We ran r2SCAN+rVV10 on r2SCAN geometries on one impact of a neutral 25 eV Ar atom on initially clean buckled-dimer Si(100)-p(2×2) with 10.2 Cl atoms added per nm² (incident along the normal, aimed at a point 0.1 Å from the highest atom, which is Cl, on a line that passes 0.10 Å from Cl 1.0 Å above the top and 1.68 Å from Si at the top, slab at 0 K, at the moment of the greatest force on the projectile) (remark: not checked against measurements; one trajectory, not a mean) and found that its potential energy relative to the slab at rest and the projectile at infinity is 12.49 eV.
When one impact of a neutral 6.8 eV Xe atom on pristine Pt(111) (incident at 45° from the normal, on a line that passes 1.08 Å from Pt at the top and 1.87 Å from Pt at the top, slab at 0 K, at the moment of the greatest force on the projectile) is calculated with r2SCAN+rVV10 on r2SCAN geometries (remark: not checked against measurements; one trajectory, not a mean), the potential energy relative to the slab at rest and the projectile at infinity is 2.52 eV.
When one impact of a neutral 15 eV He atom on bare W(100) (incident along the normal, on a line that passes 1.45 Å from W at the top and 1.35 Å from W 1.5 Å below the top, slab at 0 K, at the moment of the greatest force on the projectile) is calculated with PBEsol on r2SCAN geometries (remark: not checked against measurements; one trajectory, not a mean), the potential energy relative to the slab at rest and the projectile at infinity is 12.33 eV.